According to PBE+D3(BJ), arsenic substituting for selenium (As_Se) in SbSeI in Pnma (1-in-8 replacement) has a net μ_spin per cell of 0.965 μ_B and a maximum site-projected spin moment of 0.141 μ_B.
According to r²SCAN, a neutral nitrogen-site vacancy (V_N) in NbW2CN2 in P-6m2 (relative to the pure elements, supercell of 24 atoms) (remark: doubtful: it includes the strain energy of another functional's geometry) has a formation enthalpy of 3.25 eV.
According to PET-OMat-S (machine-learned potential), the (11-20) ZrSiC2 surface in P3m1 (4.9 Å thick film) has a surface formation energy of 1.44 J/m².
At the GGA-PBEsol level, the (010) surface of Al6P4SbAs in Cm (11.9 Å film) shows an EA of 4.54 eV.